Calculations on an iridium-for-gallium substitution (Ir$_{\mathrm{Ga}}$) in zincblende gallium(III) nitride (No. 216) (substituted fraction x = 1/16) with GGA-PBEsol yield a substitution energy E$_{sub}$ of 5.71 eV.
Calculations on Sn substituting for Ga (site 1 of 3) in InGa3S4 (R3m) (1 in 12) with r2SCAN+rVV10 (remark: doubtful: it includes the strain energy of another functional's geometry) yield a substitution energy E$_{sub}$ of 2.07 eV.
Calculations on In substituting for Ge in Ge3Si3N8 (R3) (1 in 6) with GGA-PBEsol yield a substitution energy E$_{sub}$ of 2.66 eV.
Calculations on a palladium-for-cobalt substitution (Pd$_{\mathrm{Co}}$) in CoHfSi (No. 62) (substituted fraction x = 1/8) with HSE yield a substitution energy E$_{sub}$ of -0.79 eV.
Calculations on a magnesium-for-lithium substitution (Mg$_{\mathrm{Li}}$) in layered RhLiO$_2$ (substituted fraction x = 1/13) with r2SCAN+rVV10 yield a substitution energy E$_{sub}$ of 0.25 eV.
Calculations on Li substituting for Ir in Mo3Ir (Pm-3n) (1 in 8) with vdW-DF (remark: doubtful: it includes the strain energy of another functional's geometry) yield a substitution energy E$_{sub}$ of 1.20 eV.
With SevenNet-l3i5 (machine-learned potential), we obtain for a germanium-for-aluminum substitution (Ge$_{\mathrm{Al}}$) in AlZn$_8$Mg$_3$ (No. 160) (substituted fraction x = 1/4) a substitution energy E$_{sub}$ of 0.32 eV.
With r²SCAN, we obtain for an antimony-for-selenium substitution (Sb$_{\mathrm{Se}}$) in ordered PbCdS$_{1.5}$Se$_{0.5}$ (No. 166) (substituted fraction x = 1/4) a substitution energy E$_{sub}$ of 2.34 eV.
Calculations on a boron-for-silicon substitution (B$_{\mathrm{Si}}$) in InSiTe$_3$ (No. 162) (substituted fraction x = 1/6) with optB86b-vdW (remark: doubtful: it includes the strain energy of another functional's geometry) yield a substitution energy E$_{sub}$ of 0.82 eV.
With r²SCAN, we obtain for a tungsten-for-niobium substitution (W$_{\mathrm{Nb}}$) (site 2 of 2) in Nb$_2$TiPtS$_8$ (No. 156) (substituted fraction x = 1/8) (remark: doubtful: it includes the strain energy of another functional's geometry) a substitution energy E$_{sub}$ of 1.91 eV.
Calculations on a titanium-for-tantalum substitution (Ti$_{\mathrm{Ta}}$) in CuNiRuTa (No. 47) (substituted fraction x = 1/8) with MACE-MPA-0 (machine-learned potential) yield a substitution energy E$_{sub}$ of -0.52 eV.
With r2SCAN+D3(BJ), we obtain for a selenium-for-phosphorus substitution (Se$_{\mathrm{P}}$) (site 1 of 8) in ordered Ga$_{1.5}$Al$_{1.5}$BP$_4$ (No. 160) (substituted fraction x = 1/24) a substitution energy E$_{sub}$ of 0.51 eV.